Calculated properties

Sn3GeSe4 (R3m) by SCAN (remark: doubtful: it includes the strain energy of another functional's geometry) -> formation enthalpy -0.30 eV atom⁻¹
IrGa (Pnma) by r2SCAN -> bulk modulus B 154 GPa
Hf5Pd2 (I4/mmm) by LDA -> mean density of states in a window of roughly ±0.2 eV centred on E_F 1.159 states/eV per atom
V2C (I4/mcm) by MS-PBEl -> mean density of states in a window of roughly ±0.2 eV centred on E_F 0.436 states/eV per atom
C3H5NSe2 (P-1) by HSE06+D3(BJ) -> conduction-band effective mass 3.00 mₑ
CuAg3Al3 (R3m) by EAM (force field) -> elastic constant C44 29.36 GPa, Hill-averaged Poisson ratio 0.358, polycrystalline longitudinal sound velocity 4.683 km s⁻¹, polycrystalline transverse sound velocity 2.202 km s⁻¹, Debye temperature Θ_D from the average sound velocity 292.0 K
InGaBi2 (Pmm2) by PET-OMat-S (machine-learned potential) (remark: doubtful: it relaxed to a cell whose proportions differ from the given one's by over 8%) -> Hill shear modulus 10.35 GPa, polycrystalline Young's modulus (Hill) 28.81 GPa, Hill-averaged Poisson ratio 0.391, polycrystalline longitudinal sound velocity 2.578 km s⁻¹, polycrystalline transverse sound velocity 1.091 km s⁻¹, Debye temperature Θ_D from the average sound velocity 119.9 K
Li4Co7O16 (P2_1) by PBEsol+U -> highest spin magnetic moment among all atomic sites 2.592 Bohr magnetons
Ni4GeSi (P4/mmm) by PBEsol -> theoretical band-gap energy 0.00 eV
CdFeRh4Al2 (P4/mmm) by MACE-MPA-0 (machine-learned potential) -> Hill shear modulus 75.07 GPa, polycrystalline Young's modulus (Hill) 198.4 GPa, elastic constant C11 300.9 GPa, elastic constant C12 110.4 GPa, elastic constant C13 154.3 GPa, elastic constant C33 228.6 GPa
C6F4S4 (P2_1/c) by rVV10 -> formation enthalpy -0.32 eV atom⁻¹
Hf2Pt3 (Cmcm), on the lattice of Ti2Pt3 by r2SCAN -> nearest-neighbor distance averaged over all atoms 2.670 angstrom, average distance from the Hf site to its 12 nearest neighbors 2.838 angstrom
Na5CuO2Te (P4/mmm) by MACE-MPA-0 (machine-learned potential) -> Hill shear modulus 15.97 GPa, polycrystalline Young's modulus (Hill) 41.17 GPa, elastic constant C11 63.95 GPa, elastic constant C12 14.96 GPa, elastic constant C13 20.24 GPa, elastic constant C33 53.94 GPa
Y2ZrCu6 (P6/mmm) by AM05 (remark: doubtful: it includes the strain energy of another functional's geometry) -> formation enthalpy -0.11 eV atom⁻¹
SnGeSeTe (R3m), -2% biaxial strain in the (10-10) plane by mBEEF -> ΔE vs. the undeformed cell 6.372 meV atom⁻¹, avg. in-plane stress (+ = tension) -1.858 GPa
SnGe3Si6 (Imm2) by r2SCAN -> formation enthalpy 0.06 eV atom⁻¹
Ca2MnBr6 (R-3) by rev-vdW-DF2 -> highest spin magnetic moment among all atomic sites 4.400 Bohr magnetons
AlSeCl (Pmmn), pressure: 0.5 GPa by rev-vdW-DF2 -> volume per atom 21.3 Å³/atom
CeCuCd (P-62m) by HSE06 (remark: doubtful: it includes the strain energy of another functional's geometry) -> formation enthalpy -0.45 eV atom⁻¹
Ta2Nb5 (C2/m) by mBEEF -> volume per atom 17.5 Å³/atom
Nb2PtPd3 (Pmm2) by r2SCAN -> mean density of states in a window of roughly ±0.2 eV centred on E_F 0.596 states/eV per atom
Xe (Fmmm) by rev-vdW-DF2 -> volume per atom 66.2 Å³/atom
Ti4Mn3Pd (P4/mmm), uniaxial strain ε = +1.6% along [110] by SevenNet-l3i5 (machine-learned potential) -> volume per atom 14.0 Å³/atom
Sn4AlC2Se (P-6m2) by PET-MAD-S 1.6 (machine-learned potential) -> minimum optical phonon frequency ω_min at the Γ point (imaginary modes negative) 13.34 cm^-1
In2AsP (P4/mmm), +2.25% shear deformation between [001] and [110] by PBEsol+SOC -> theoretical band-gap energy 0.00 eV
La5PSb4 (I4/mmm), (001) biaxial strain, ε = +3.6% by GAM (remark: doubtful: so small a gap may close between the k-points) -> theoretical band-gap energy 0.05 eV
VC (P-6m2) by r2SCAN -> elastic constant C12 157.9 GPa, elastic constant C13 148.6 GPa, elastic constant C33 728.0 GPa, elastic constant C44 122.2 GPa, highest spin magnetic moment among all atomic sites 0.675 Bohr magnetons, Hill-averaged Poisson ratio 0.265 [expt.: VC (Fm-3m): Poisson's ratio = 0.22 (298 K)]
LaSb (P4/mmm) by HSE12 (remark: doubtful: it includes the strain energy of another functional's geometry) -> ΔE relative to Pm-3m -36.40 meV atom⁻¹
Cd2PtO4 (Cmmm), fixed Ca2PtO4 cell by HSE06 (remark: doubtful) -> theoretical band-gap energy 1.72 eV
CaYSe2 (R-3m), +4.5% biaxial strain in the (0001) plane by LDA -> theoretical band-gap energy 0.00 eV
ZrVS2Se2 (P-6m2) by r2SCAN (remark: doubtful: it includes the strain energy of another functional's geometry) -> formation enthalpy -1.09 eV atom⁻¹
HfGaIr2 (Fm-3m), fixed HfMnIr2 cell by HSE03 -> theoretical band-gap energy 0.00 eV